With HSE06 ΔSCF on r2SCAN geometries, we obtain for F on O's site next to interstitial N in monoclinic HfO2 (space group P21/c) (charge 0, on the O site with 3 Hf at 2.04 to 2.14 Å, atom: O with 1 N at 1.51 Å and 3 Hf at 2.11 to 2.70 Å, part of the defect) (remark: such values missed their lab check) an O 1s BE shift referenced to the mean over O sites in the pristine host of 0.98 eV.
With optB88-vdW//rev-vdW-DF2, we obtain for cleavage of hydrogen from surface-bound MoO(OH)Cl2, with MoO2Cl2 and H both staying adsorbed, on Mo5Si3(110) terminated by silicon (remark: the same calculation in rev-vdW-DF2 missed its lab check; a bond is so stretched that an adsorbate may be little more than its pieces; a lower path, on which other bonds change too, may exist; the barrier may be far too high, as the path may not begin at the reactant's lowest pose) an activation energy from the adsorbed reactant of 1.55 eV.
Calculations on an O atom (bonded to 4 In at 2.14 to 2.25 Å) in a-In2O3 (quenched sample no. 3, free of defects) with HSE06 on r2SCAN geometries (remark: such values missed their lab check; a learned potential made the glass) yield a nuclear quadrupole coupling constant C_Q of ¹⁷O of 1.92 MHz.
With rev-vdW-DF2//r2SCAN+rVV10, we obtain for the reaction [C6H6N]* + MoO2Cl2 → Cl* + [C6H6N]MoO2Cl at a full inhibitor layer of aniline (bound by aniline + OH* → C6H6N* + H2O; 4.3 per nm²) on OH-terminated amorphous InGaZnO4 (6.9 OH nm⁻²) (A = 1.16 nm² per cell) (remark: not checked against measurements; one patch of a glass that a learned potential made; the slab has a lower form) a reaction energy before product desorption, relative to the separated reactants of -0.86 eV and a reaction energy including product desorption, relative to the separated reactants of -0.14 eV.
With r²SCAN, we obtain for vacancy-assisted Ru migration in TiN (space group No. 225) (on the N sublattice, in a pair with one N vacancy) a Bader atomic charge of ruthenium in the transition-state configuration of -1.14 e, a m_Ru at the TS of 0.0 Bohr magnetons, a saddle-point relaxation volume of 20.1 Å^3, a minimum Ru-N distance at the transition state of 2.05 Å and a minimum Ru-Ti distance at the transition state of 2.18 Å.
With r2SCAN+rVV10, we obtain for lone niobium atom on a free-standing one-layer 1H-MoS2 membrane with a top-side S vacancy dimer (remark: not checked against measurements; from below, a trap on the path costs more to leave) a permeation barrier through the sheet from the upper side, relative to the adsorption site where the atom lands of 3.70 eV and an E_b(bottom→top) through the sheet, referenced to the landing site of 0.71 eV.
Calculations on H2 adsorbed on amorphous WO3 with 4.1 OH per nm² (a model of tungsten's native oxide), carrying the product of Mo(CO)6 → Mo(CO)5* + CO (A = 1.46 nm² per cell) with transition-state theory on rev-vdW-DF2//r2SCAN+rVV10 (remark: not checked against measurements; one patch of a glass that a learned potential made; the precursor's own reaction is doubtful) yield an Arrhenius activation energy for molecular desorption (250 °C) of 0.02 eV, a log10(k_des/s⁻¹) for molecular desorption at 150 °C of 12.6, a log10(k_des/s⁻¹) for molecular desorption at 250 °C of 12.6, a log10(k_des/s⁻¹) for molecular desorption at 350 °C of 12.6 and a log10(k_des/s⁻¹) for molecular desorption at 450 °C of 12.6.
Calculations on the surface reaction CH3N(CH3)CH2CHN(CH3)CH3* + O* ⟶ CH3N(CH3)CH2CN(CH3)CH3* + OH* on the Ni(111) slab with optB88-vdW//rev-vdW-DF2 (remark: the same calculation in rev-vdW-DF2 missed its lab check) yield a ΔE‡ from the separately adsorbed reactants of 1.35 eV.